Calculated properties

With r²SCAN ΔSCF, we obtain for a Zn atom (neighbours O at 1.88, 1.92, 2.06 and 2.08 Å; nearest metal Zn at 3.03 Å; 2.51 Å from the defect) at interstitial H (charge +1; as a hydroxyl; nearest metals Zn at 2.5 Å, Ga at 2.5 Å, In at 2.6 Å, In at 3.4 Å and In at 3.4 Å) in amorphous InGaZnO4 (remark: not checked against measurements; a learned potential made the glass; without the cell's charged background, about 0.2 eV higher per unit of positive charge) a Zn 2p binding energy relative to the average for zinc in the defect-free film of 0.02 eV.